Within GFN1-xTB (tight binding), InGa5BP7 [R3m] is found to have a lowest zone-centre optic mode frequency (negative when imaginary) of 36.42 1/cm.

AlSiCN [P3m1] was studied in r2SCAN, where its lowest zone-centre optic mode frequency (negative when imaginary) equals 257.7 1/cm, its directionally averaged lattice thermal conductivity κL at 300 K equals 299.3 W m⁻¹ K⁻¹, its basal-plane (⊥ c) lattice thermal conductivity at T = 300 K equals 331.4 W m⁻¹ K⁻¹, its c-axis lattice thermal conductivity at 300 K equals 235.0 W m⁻¹ K⁻¹ and its mean κ_lat of the monoisotopic crystal at T = 300 K equals 308.7 W m⁻¹ K⁻¹.